Simulation summary

compound; space group; case; functional; remark; result
ordered RuCl2.5I0.5; Amm2, no. 38; Mn atom occupying a Ru lattice site, substitution level 1/8; DFT-HSE06; -; "degree of spin polarisation around EF 38.79 %; maximum atom-resolved spin moment 4.352 μ_B"
GdTe3; -; atomically thin sheet; HISS; doubtful; degree of spin polarisation around EF 2.68 %
PdNi2Zn3; -; (110) surface slab, ~8 Å thick, outermost Ni replaced by Mn; DFT-r2SCAN; -; "degree of spin polarisation around EF -15.19 %; maximum atom-resolved spin moment 4.098 μ_B"
FeCoNi4(110); Pmm2, no. 25; 6.0 Å slab; DFT-r2SCAN; doubtful; degree of spin polarisation around EF -76.94 %
HfCo5; F-43m, no. 216; neutral Hf-site vacancy, 24-atom supercell; HISS; doubtful: the run may have ended in a false, metastable or unconverged electronic or spin state; "degree of spin polarisation around EF 43.59 %; net μ_spin per cell 36.26 μ_B; maximum atom-resolved spin moment 2.325 μ_B"
ScPdNi2; P4/mmm, no. 123; Ag atom occupying a Pd lattice site, substitution level 1/8; EV93; doubtful: the average over energy may be far from the value at the Fermi level itself, and can even change the other way; degree of spin polarisation around EF -27.70 %
Co3CuAl3; R3m, no. 160; Hg atom occupying an Al lattice site (next to 6 Al and 6 Co), 16.7% Hg-doped; optPBE-vdW; doubtful; degree of spin polarisation around EF -39.96 %
CrRu5Si4; P4/mmm, no. 123; -; DFT-r2SCAN; "not the ground state; doubtful"; degree of spin polarisation around EF 62.03 %
Sr3LaFe4O12; Im-3m; -; DFT-r2SCAN; doubtful; degree of spin polarisation around EF 0.25 %
CaZrMn4Si4; P4/mmm; -; DFT (LDA); doubtful: the average over energy may be far from the value at the Fermi level itself, and can even change the other way; degree of spin polarisation around EF -7.66 %
PtFeO2(11-20); R-3m, no. 166; 6.9 Å slab; DFT-r2SCAN; -; "degree of spin polarisation around EF 18.81 %; maximum atom-resolved spin moment 3.934 μ_B"
Fe2CoAl4; I4/mmm, no. 139; neutral Co on the Al site, 28-atom supercell; DFT-PBEsol; -; "degree of spin polarisation around EF -20.05 %; net μ_spin per cell 3.606 μ_B; maximum atom-resolved spin moment 1.740 μ_B"
CaMnFeSi2(100); I-4m2, no. 119; 7.7 Å slab; v2-sregTM; doubtful; degree of spin polarisation around EF 21.62 %
Co2Pt2NiAl(110); P4mm, no. 99; 7.6 Å slab; DFT-PBEsol; doubtful; degree of spin polarisation around EF -46.61 %
Hf2NbMn8Al; P3m1, no. 156; -; DFT-r2SCAN; -; "degree of spin polarisation around EF 16.10 %; maximum atom-resolved spin moment 2.456 μ_B"
FeNi2O4; Fd-3m, no. 227; -; DFT-r2SCAN; -; "degree of spin polarisation around EF 98.34 %; maximum atom-resolved spin moment 3.939 μ_B"
Sr2CoO2Cl2; I4/mmm, no. 139; Al atom occupying a Co lattice site, substitution level 1/5; DFT-HSE06; -; "degree of spin polarisation around EF -100 %; net μ_spin per cell 11 μ_B; maximum atom-resolved spin moment 2.455 μ_B"
SrCuGe; P-6m2, no. 187; Fe atom occupying a Cu lattice site, substitution level 1/8; DFT-HSE06; -; "degree of spin polarisation around EF 15.46 %; net μ_spin per cell 2.579 μ_B; maximum atom-resolved spin moment 3.233 μ_B"
Fe5Co2Pt2Ni(110); P4mm, no. 99; 7.6 Å slab; DFT-HSE06; doubtful; degree of spin polarisation around EF -22.63 %
GdNiO3; R-3c, no. 167; Ti atom occupying a Gd lattice site, substitution level 1/8; DFT-PBEsol; -; "degree of spin polarisation around EF -14.41 %; net μ_spin per cell 54.08 μ_B; maximum atom-resolved spin moment 6.859 μ_B"
MnAu8Cu2; -; (110) surface slab, film thickness ~8 Å, plane indexed on the ordered lattice, Pd replacing the outermost Au atoms; DFT-r2SCAN; doubtful; degree of spin polarisation around EF -7.07 %
In3Se4; R-3m, no. 166; Er atom occupying an In lattice site (6-fold site), substitution level 1/12; rVV10; -; "degree of spin polarisation around EF -37.70 %; net μ_spin per cell 2.62 μ_B; maximum atom-resolved spin moment 2.570 μ_B"
CoCu3(11-20); P-6m2, no. 187; 3.7 Å slab; DFT-r2SCAN; -; "degree of spin polarisation around EF -43.18 %; maximum atom-resolved spin moment 2.069 μ_B"
FeRh5Ga4; P4/mmm; (110) surface, 4.2 Å film; r2SCAN+rVV10; doubtful; degree of spin polarisation around EF -28.81 %